When a V_Ba⁰ center (site 1 of 2) in tetragonal ordered Ba0.75Ca0.25Se [P4/mmm] (calculated in a cell of 32 atoms) is calculated with MS0 (remark: doubtful: the moment doesn't fit the electron count, so bands are partly filled on this k-mesh), the net magnetic moment of the simulation cell (spin only) is 1.489 Bohr magnetons and the maximum atom-resolved spin moment is 0.161 Bohr magnetons. When a Cd_Mg center in hexagonal MgY2N [P63/mmc] (sublattice concentration 1/8) is calculated with PBEsol, the substitution energy E_sub is -0.35 eV. We ran rVV10 on a freestanding sheet of rhombohedral MgS2C2O6F6 [R-3] (1-layer-thick film) and found that its VBM depth below vacuum is 8.09 eV. When the (100) surface of In2PAs [Pmn21] (10.6 Å film) is calculated with HSE06, the VBM depth below vacuum is 5.42 eV. We ran r2SCAN on an Ir_Mg center (site 1 of 2) in trigonal Mg2SiO4 [P-3m1] (sublattice concentration 1/12) and found that its net magnetic moment of the simulation cell (spin only) is 0.999 Bohr magnetons and its maximum atom-resolved spin moment is 0.847 Bohr magnetons. Experiment gives undoped MgSiN2 (Pna21) a band gap of 5.6 eV (X-ray emission and absorption). When Te substituting for Si in orthorhombic MgSiN2 [Pna21] (1 in 8) is calculated with r2SCAN, the calculated max. energy gap near EF is 2.229 eV and the calculated energy of the lowest unoccupied state relative to the highest occupied state is 2.229 eV. We ran r2SCAN on a neutral W vacancy (next to 3 Nb and 5 W) in NbW2 [P-3m1] (36-atom cell) and found that its average nearest-neighbor outward relaxation at the defect site is -0.041 Å and its maximum atomic displacement in the host lattice is 0.100 Å. When a freestanding sheet of monoclinic ordered PtSe1.8Te0.2 [Cm] (1-layer-thick film) is calculated with LDA (remark: doubtful), the VBM depth below vacuum is 5.62 eV. When the hexagonal CaAlAsO(11-20) surface [P63mc] (9.7 Å thick layer) is calculated with r²SCAN+D3(BJ), the VBM depth below vacuum is 4.86 eV. We ran AM05 on orthorhombic CoPd2 [Immm] and found that its net magnetization is 0.89 μ_B/atom. We ran r2SCAN on a Zn_Hg center in monoclinic Cd2HgS3 [Cc] (sublattice concentration 1/6) and found that its lattice constant a is 7.180 Å, its lattice parameter b is 12.43 Å, its c-axis length is 7.187 Å, its average distance from the dopant site to its 4 nearest neighbors is 2.362 Å and its relative change in volume per atom is -1.570 %. When an As_S center (next to 3 Pt) in trigonal Sn2PtS2Se4 [P3m1] (sublattice concentration 1/8) is calculated with r²SCAN+rVV10, the substitution energy E_sub is 0.68 eV.